1. NaLi2BiBr6 (space group R-3), +1.5% equibiaxial strain in (0001): GGA-PBEsol static dielectric constant κ 11
2. KMg4Sb3 (space group R-3m): GGA-PBEsol (remark: doubtful) static dielectric constant κ 15
3. zirconium(IV) molybdate (ZrMo2O8) (space group Pmn21), +1.6% equibiaxial strain in (001): GGA-PBEsol static dielectric constant κ 12
4. K2NaLiZn2Te4 (space group C222): r²SCAN static dielectric constant κ 14